- W at the Σ5 (210)[001] symmetric tilt grain boundary in fcc Ir, substituting for Ir 1.2 Å from the boundary plane, one solute atom per 0.83 nm²: DFT-r2SCAN (remark: this method missed its lab check) E_seg vs. substitutional solute in bulk Ir (E_seg < 0: segregation favored) 0.14 eV
- Cu at the coincidence boundary between Ir (111) and Ti (0001), substituting for Ir 3.3 Å from the interface plane, one solute atom per 1.02 nm², matched at 16:13 surface cells, rotated by 13.9°, Ti strained by 2.7% and 2.7%: DFT-r2SCAN (remark: not checked against measurements; an idealized interface, with no sites tried inside the Ti; the interface's composition is only metastable; a lower structure may exist) E_seg vs. substitutional solute in bulk Ir (E_seg < 0: segregation favored) -0.24 eV